First-principles data

crystal; case; method; remark; charge transition level (CTL) +2/+1 with the β-Ga2O3 VBM set to zero [eV]
an O vacancy with 2 N in place of 2 O beside it near the interface of amorphous Al2O3 on β-Ga2O3(-201); 1.1 Å into the β-Ga2O3 from interface 1; TASK; "one site in one model; the defect moves or rebonds away from this site; includes a wider rearrangement of the stack; a broken-symmetry spin state; the same calculation in HSE06 missed its lab check"; 1.23
near-interfacial V_O center in the SiO2 (amorphous)/β-Ga2O3(010) stack; 4.3 Å into the amorphous SiO2 from interface 1, at a site bonded to 2 Si; HISS; "one site in one model; a metastable level in HSE06; a nearby site is lower; a lower state of another sort isn't counted; not converged with the cell's size; the same calculation in HSE06 missed its lab check"; 3.96